Calculations on Bi substituting for Sn in Cu2FeSnS4 in Fmm2 (1 in 4) with r2SCAN meta-GGA (remark: doubtful) yield a net spin moment of the cell of 0.226 μB and a largest spin moment on one atom of 3.328 μB.
Calculations on a neutral aluminum vacancy defect in jadeite (NaAlSi2O6) in C2/c, monoclinic (supercell size: 40 atoms) with MS2 yield a net spin moment of the cell of 3.002 μB and a largest spin moment on one atom of 0.543 μB.
Calculations on a neutral gallium vacancy defect (6-fold site) in Ga2SiO5 in Pnma, orthorhombic (supercell size: 32 atoms) with DFT (PBE) yield a net spin moment of the cell of 2.999 μB and a largest spin moment on one atom of 0.532 μB.
Calculations on a manganese dopant on a titanium site in titanium(III) bromide in R-3, rhombohedral (25% Mn-doped) with DFT-LDA yield a net spin moment of the cell of 7 μB and a largest spin moment on one atom of 4.127 μB.
Calculations on a nitrogen dopant on an oxygen site (next to 1 Mg and 3 Zn) in MgZnO2 in Pmn21, orthorhombic (6.25% N-doped, +1% (001) epitaxial strain ({100} in tetragonal indexing)) with DFT (PBEsol) yield a net spin moment of the cell of 0.999 μB and a largest spin moment on one atom of 0.412 μB.
Calculations on a neutral N vacancy (next to 1 Si) in ZnSiN2 in P3m1 (36-atom cell) with PBE+D3(BJ) (remark: doubtful) yield a net spin moment of the cell of 1 μB.
With DFT (PBEsol), we obtain for a neutral gallium vacancy defect (site 1 of 3) in InGaN2 in P3m1, trigonal (supercell size: 36 atoms) (remark: doubtful: the moment doesn't fit the electron count, so bands are partly filled on this k-mesh) a net spin moment of the cell of 2.846 μB and a largest spin moment on one atom of 0.496 μB.
With r2SCAN meta-GGA, we obtain for an oxygen dopant on a nitrogen site in strontium nitride bromide in R-3m, rhombohedral (substituted fraction x = 1/7) (remark: doubtful) a net spin moment of the cell of 0.001 μB and a largest spin moment on one atom of 0.000 μB.